{"formula": "Cu", "sg": "Fm-3m, no. 225", "case": "periodically ordered alloy containing 1 Al_Cu per 16 Cu lattice sites, neutral Cu15Al cell, space group Im-3m", "xc": "PBEsol", "mean lattice constant a (of the host's cell) [Å]": 3.581}
{"formula": "amorphous In-Ga-Zn oxide (In:Ga:Zn = 1:1:2)", "case": "In atom (bonded to 5 O; to 6 O without the defect; 2.30 Å from the defect) at an O vacancy (charge +2; the missing O was bonded to 4 In; nearest metals In at 2.3 Å, In at 2.4 Å, In at 2.4 Å, Zn at 2.8 Å and In at 3.3 Å)", "xc": "r²SCAN", "remark": "not checked against measurements; a learned potential made the glass; includes a lasting rearrangement of the glass; without the cell's charged background, about 0.2 eV higher per unit of positive charge; with the core hole its sign may differ", "initial-state In 1s binding-energy shift (relative to its element's mean in the defect-free film) [eV]": 0.25, "initial-state In 1s binding-energy shift (relative to the same atom without the defect) [eV]": 0.13}
{"formula": "surface reaction RuCl2(CO)3* → RuCl(CO)3* + Cl* on the (110) face of CsCl-type RuSi with mixed Ru–Si termination and 6.2 preadsorbed CH3 per nm²", "case": "slab cell with a surface area of 0.97 nm²", "xc": "harmonic transition-state theory on rev-vdW-DF2", "remark": "this method missed its lab check on clean surfaces' barriers; the surface itself rearranges; the layer rearranges into a higher form than its reference, and a lower one may exist; an adsorbed state may be short-lived; the barrier may be too high, as the path starts above the reactants' lowest state; the saddle has no imaginary mode on a rigid slab; may be too fast, as any rise to the separated fragments isn't counted", "log10 of the forward rate constant in s⁻¹ (200 °C)": 4.6, "log10 of the forward rate constant in s⁻¹ (300 °C)": 6.0, "log10 of the forward rate constant in s⁻¹ (400 °C)": 7.0}
{"formula": "Ga3AlP4", "sg": "P-43m, no. 215", "case": "Zr-for-Ga substitution, ordered alloy", "xc": "r²SCAN", "distance from the Zr atom to its nearest neighbour, P (charge +1) [Å]": 2.53, "displacement of the Zr atom from the lattice site (charge +1) [Å]": 0.03, "distance from the Zr atom to its nearest neighbour, P (charge 0) [Å]": 2.54, "displacement of the Zr atom from the lattice site (charge 0) [Å]": 0.02, "distance from the Zr atom to its nearest neighbour, P (charge -1) [Å]": 2.54, "displacement of the Zr atom from the lattice site (charge -1) [Å]": 0.02}
{"formula": "wurtzite AlN", "sg": "P63mc", "case": "Ga on Al's site next to Zn on Al's site, charge 0, spin 1/2, about Cs symmetry, nucleus: Zn with 4 N at 1.96 to 2.21 Å, part of the defect, 2.21 Å from the atom with the most spin", "xc": "DD-PBE0 on HSE06 geometries", "quadrupole coupling eQVzz/h of ⁶⁷Zn [MHz]": 54.2, "net spin on the atom (in its Voronoi cell) [electrons]": 0.049}
{"formula": "clean Rh(111)", "case": "ordered monolayer of the sulfonic acid C18H38O3S (R-SO3H → RSO3* + ½ H2, R = octadecyl), areal density 4.6 nm⁻², 2-molecule supercell", "xc": "r2SCAN+rVV10 on rev-vdW-DF2 geometries", "remark": "not checked against measurements", "reaction energy per molecule (from the uncoated surface and the gas, negative if favourable) [eV]": -2.97, "work function of the uncoated surface [eV]": 5.25}
{"formula": "an extra Pd atom in amorphous Ta39Al14N47", "case": "relaxed from the largest voids, mean over sites", "xc": "r²SCAN", "remark": "not checked against measurements; a learned potential made the glass", "solution energy (against bulk Pd) [eV]": 0.93}
{"formula": "free-standing Hf0.5Zr0.5O2 slab (parent phase: antipolar orthorhombic Pbca, orientation: (211), cation layers: 5)", "case": "uncapped, strained +1.5% along both in-plane axes, Hf and Zr each occupying every other cation plane, face indexed on a 10.0 × 5.2 × 5.1 Å lattice", "xc": "r2SCAN+rVV10", "remark": "not checked against measurements; it may have no barrier to the lower form; only metastable", "mean bond length of O bound to 2 cations (at the face with the higher vacuum level) [Å]": 2.00, "mean Bader charge of O bound to 2 cations (at the face with the higher vacuum level) [e]": -1.25, "mean bond length of O bound to 3 cations (at the face with the higher vacuum level) [Å]": 2.18, "mean Bader charge of O bound to 3 cations (at the face with the higher vacuum level) [e]": -1.34, "mean bond length of O bound to 4 cations (at the face with the higher vacuum level) [Å]": 2.20, "mean Bader charge of O bound to 4 cations (at the face with the higher vacuum level) [e]": -1.34}